Calculated properties

Task: estimate the r²SCAN result for interstitial C in monoclinic ZrO2 (space group P21/c) (net spin 1 μB at charge +3 and 0 μB at charge +2, in a metastable form at charge +2) (remark: one charge is never the lowest (negative U); such values missed their lab check).
Answer: reorganization energy in charge state +3, from the optimized geometry of charge state +2 1.70 eV, S_HR in charge state +3, from the geometry of charge state +2 35, effective phonon energy at charge +3, +3/+2 configuration coordinate 44 meV, reorganization energy in charge state +2, from the optimized geometry of charge state +3 1.61 eV, S_HR in charge state +2, from the geometry of charge state +3 31 and effective phonon energy at charge +2, +3/+2 configuration coordinate 48 meV

Task: estimate the LAK on r2SCAN geometries result for a Zn atom (with a share of the trapped electrons; neighbours O at 1.95, 2.23 and 2.27 Å; nearest metal Ga at 2.40 Å; 1.78 Å from the defect) at an O vacancy with one H 2.7 Å away (charge -1; as H on metal; the missing O was bonded to 1 Ga and 2 Zn; the metals nearest to the vacant site are Ga at 1.4 Å, Zn at 1.8 Å, Ga at 2.9 Å, Zn at 3.4 Å and Ga at 3.7 Å) in low-density a-InGaZnO₄ (ρ = 5.53 g/cm³) (remark: such values missed their lab check; a learned potential made the glass; metals trap two of the electrons, and in HSE06 such forms are almost never as stable as charge +1).
Answer: QCC C_Q for Zn-67 -37.5 MHz and η_Q 0.14

Q: What does r²SCAN give for an O atom (bonded to 2 In and 1 Ga; 2.94 Å from the defect) at an O vacancy holding one H (charge -1; as H on metal; the missing O was bonded to 4 In; nearest metals In at 2.0 Å, In at 2.2 Å, In at 2.4 Å, In at 2.6 Å and Ga at 3.4 Å) in amorphous InGaO_x (In/Ga = 2/1) (remark: not checked against measurements; a learned potential made the glass; it may ionize in a larger cell; metals trap two of the electrons, and in HSE06 such forms are almost never as stable as charge +1; includes a lasting rearrangement of the glass; without the cell's charged background, about 0.2 eV higher per unit of positive charge; with the core hole its sign may differ)?
A: The initial-state contribution to the O 1s binding energy shift from the average over O atoms in the defect-free film is -0.30 eV and the initial-state oxygen 1s core-electron binding energy minus that of the same atom without the defect is 0.06 eV.

Q: What does r2SCAN-D4//ωB97X-D3(BJ) give for the gas-phase ligand-exchange reaction RuHCl(CO)₃ + BH₃ → RuH₂(CO)₃ + BH₂Cl (remark: not checked against measurements)?
A: The H(products) − H(reactants) at 298 K is -10.6 kJ mol⁻¹.

Q: What does HSE06//r2SCAN+rVV10 give for the removal of one surface atom as CCl4(g) on initially clean, unterminated 4H-SiC(112̄0) after adsorbing 11.2 nm⁻² of Cl (cell area 1.07 nm²) (remark: not checked against measurements; a rebuilt layer, which a real surface needn't reach; an upper bound)?
A: The energy required for removal at the least strongly held site found, any ligands being taken from the surface is 7.75 eV.

Task: estimate the r2SCAN+rVV10 result for the etch step Cl2(g) → Cl (on 1 In and 1 O) + Cl (on 2 In), with the surface's In-O parted (Cl2 breaking its Cl-Cl bond) on bare bixbyite In2O3(111) (1.78 nm² cell) (remark: so low a frequency is only rough).
Answer: lower bound on the imaginary frequency of the transition state 83 cm⁻¹

Q: What does GGA-PBEsol give for Y- and V-codoped o-HfO₂ (Pca2₁), Y at 3.12% and V at 3.12% of the cation sublattice (cell relaxed to zero stress, single Hf₃₀YVO₆₄ SQS, all units switched together via the tetragonal structure) (remark: the same calculation in r2SCAN+rVV10 missed its lab check; the tetragonal structure is distorted; real films switch at far lower fields)?
A: The intrinsic coercive field from the maximum slope of the switching path, forward is 17.8 MV/cm and the intrinsic coercive field from the maximum slope of the switching path, backward is 14.2 MV/cm.

Task: estimate the r2SCAN+rVV10 result for acetic acid adsorbed on α-cristobalite SiO2(101) with 4.9 Cl per nm² (molecular adsorption, coverage 0.61 nm⁻²) (remark: not checked against measurements).
Answer: electronic adsorption energy ΔE_ads, exothermic negative -0.46 eV

Task: estimate the r2SCAN+rVV10 result for the reaction Hf(tfac)2* + Cl* + Htfac(g) → Hf(tfac)3* + HCl(g) (tfac = trifluoroacetylacetonate) at a top Hf atom (originally bonded to 4 O and 3 Cl) on Cl-covered monoclinic HfO₂(1̄11), 9.2 Cl atoms/nm² (cell area 1.31 nm²) (remark: not checked against measurements; crowded by its periodic images; includes the strain of a crowded layer; may include a rearrangement of the surface).
Answer: reaction energy of the ligand's uptake -0.17 eV

Q: What does DD-PBE0 on HSE06 geometries give for a Rh_Ge center in tetragonal germanium oxide (charge +1, S = 1, approximately D2h symmetry)?
A: The net unpaired spin on all germanium atoms combined is -0.01 electrons, the net unpaired spin on all oxygen atoms combined is 0.92 electrons and the net unpaired spin on all rhodium atoms combined is 1.09 electrons.

Task: estimate the CCSD(T)//ωB97X-D3(BJ) result for the gas-phase dissociative electron attachment e⁻ + CuCl(NMe3) → CuCl⁻ + NMe3 (remark: not checked against measurements).
Answer: 0 K thermochemical threshold energy 0.87 eV

Q: What does binary-encounter-Bethe (BEB) theory on Hartree-Fock orbitals with an ωB97M-V threshold give for gaseous SiH(OH)2 (name: hydridodihydroxosilicon) (remark: this method missed its lab check)?
A: The maximum total electron ionization cross section σ_max is 6.71 Å².

Q: What does rev-vdW-DF2 give for CH₃CH(CH₃)NH(ads) → CH₃CH(CH₃)N(ads) + H(ads) on Al-terminated NiAl(100) (remark: not checked against measurements)?
A: The reaction energy for separately adsorbed reactants and products is 0.28 eV.

Task: estimate the r2SCAN+rVV10//rev-vdW-DF2 result for SiHCl₃ on Si-terminated NbSi₂(101̄2) with 16.3 F atoms per nm² preadsorbed (A = 1.53 nm²) (remark: the same calculation in rev-vdW-DF2 missed its lab check on clean surfaces; the surface itself rearranges; the layer has a lower arrangement that the search missed; may include a further rebuilding of the surface).
Answer: adsorbate binding energy (negative = attractive) -0.34 eV

Task: estimate the r²SCAN result for a Zn atom (bonded to 4 O; 2.73 Å from the defect) at interstitial H (charge +1; as a hydroxyl; nearest metals Ga at 2.2 Å, Zn at 2.3 Å, Zn at 2.3 Å, Zn at 2.7 Å and Zn at 2.8 Å) in amorphous oxide with a metal composition of In:Ga:Zn = 1:3:6 (remark: such values missed their lab check; a learned potential made the glass; includes a lasting rearrangement of the glass).
Answer: QCC C_Q for Zn-67 23.7 MHz and η_Q 0.66

Q: What does optB88-vdW//rev-vdW-DF2 give for Si₂H₆* → 2 SiH₃* on Si-terminated tetragonal MoSi₂(112) with 16.9 F/nm² preadsorbed (A = 1.24 nm²) (remark: the same calculation in rev-vdW-DF2 missed its lab check on clean surfaces' barriers; the surface itself rearranges; the layer rearranges into a higher form than its reference, and a lower one may exist; the layer has a lower arrangement that the search missed; may include a further rebuilding of the surface; only an estimate, as no saddle converged)?
A: The reverse activation barrier from the separately adsorbed products is 2.91 eV.